At the rev-vdW-DF2 level, interstitial nitrogen just below the aluminum-terminated (110) surface of Al₃Ti (weakest-bound of 7 N_ads per cell (10.0 nm⁻²) taken to its lowest-energy N_sub site ≤ 2.15 Å deep, the rest remaining N_ads) (remark: this method missed its lab check on pure metals; the layer reconstructs the surface, and other reconstructions may be lower; a whole plane shifted sideways, so it may depend on the slab's size; metastable, as a structure with a displaced host atom lies lower; reference state: metastable, as a structure with a displaced host atom lies over 1 eV lower) shows a ΔE relative to on-surface N of -0.90 eV. At the BEEF-vdW on rescaled rev-vdW-DF2 geometries level, subsurface interstitial N under the stepped Ir(211) surface (the most weakly bound atom of an adsorbed layer of 9.6 N atoms/nm² (7 per cell), with the others left on the surface, most stable site 2.15 to 4.3 Å deep) (remark: the same calculation in rev-vdW-DF2 missed its lab check on pure metals; reference state: metastable, as a structure with two adatoms bonded lies lower) shows a ΔE relative to on-surface N of 1.44 eV.